diamond-cubic Ge (111) surface, film thickness: 16.4 Å, termination: H
functional: PBE+SOC
remark: doubtful: it includes the strain energy of another functional's geometry
γ (relative to bulk and molecular H2): 0.307 J/m²

TaIrTe4, Nb substituting for Ta in a sheet, dopant: Nb, 16.7%
functional: HSE
remark: doubtful: the k-mesh, or the interpolation on it, may be too coarse
EA: 4.45 eV

Mg4ZrN4 (space group P-43m), Cu substituting for Mg (site 2 of 2), 1 in 16
functional: B3LYP
calculated largest energy gap near the Fermi level: 3.427 eV
calculated HOMO-LUMO gap: 0.000 eV

Na3BiO4 (space group No. 13), neutral vacancy on the Na sublattice (site 3 of 3), simulation box of 32 atoms
functional: GGA-PBEsol
total spin magnetic moment of the cell: 1 μ_B
maximum atom-resolved spin moment: 0.390 μ_B